1. HfLaMnO5 [No. 4]: r²SCAN+U net spin moment 0.0 μB/atom
2. manganese diboride (MnB2) [No. 166]: r²SCAN net spin moment 0.0 μB/atom [observed: MnB2 (AlB2 type, P6/mmm): saturation moment per atom 0.0633 μB]
3. HfMgS2 [No. 194]: r²SCAN+rVV10 net spin moment 0.0 μB/atom
4. InO3Sb [No. 56]: r²SCAN+rVV10 net spin moment 0.0 μB/atom
5. MgO [Fm-3m]: r²SCAN net spin moment 0.0 μB/atom
6. Ti2TcO6 [P42/mnm]: r²SCAN+U net spin moment 0.0 μB/atom
7. F8PdZr [No. 31]: r²SCAN+rVV10 net spin moment 0.0 μB/atom
8. NbSr [No. 57]: r²SCAN (remark: the magnetic order is undecided) net spin moment 0.0 μB/atom
9. vanadium dioxide fluoride (VO2F) [No. 1]: r²SCANh net spin moment 0.0 μB/atom
10. Fe4Sb4Ti3V [No. 6]: r²SCAN net spin moment 0.0 μB/atom
11. Ge2N3Y [No. 64]: r²SCAN net spin moment 0.0 μB/atom
12. N26Sc9Ti13 [No. 12]: r²SCAN net spin moment 0.0 μB/atom
13. SbSnTe [No. 164]: r²SCAN+rVV10 net spin moment 0.0 μB/atom
14. Fe8Ga2MgO16Ti [No. 122]: r²SCAN+U net spin moment 0.0 μB/atom
15. Ba2GaGe2K2 [No. 12]: r²SCAN net spin moment 0.0 μB/atom
16. W2O5 [P-3m1]: r²SCAN+U net spin moment 0.0 μB/atom